Simulation summary

At the Meep, on r²SCAN with the gap of HSE06 level, K2Hg3Ge2Se8 (space group Aea2) shows a flat-lens zone efficiency η under 532 nm illumination of 73.4 %.
According to r2SCAN, Sr3As4 (space group Fdd2) has a max. principal κL (300 K, BTE, r2SCAN) of 1.73 W m-1 K-1 and a fraction of bulk lattice thermal conductivity retained at a grain size of 50 nm at 300 K (r2SCAN) of 61.9 %.
At the the bands' velocities (r²SCAN, with PBEsol's spin-orbit correction) level, Pt2InBi (space group P-6m2) shows an unscreened free-carrier plasma energy (r2SCAN meta-GGA, any SOC correction included) of 5.78 eV.
According to B3LYP, BaMgO2 (space group P3_121) has a calculated minimum direct energy gap of 5.18 eV, a calculated electronic band gap Eg with SOC included of 5.08 eV, a density ρ of 4.63 g/cc and an E_hull (compound itself excluded from the hull) of 21 meV/atom.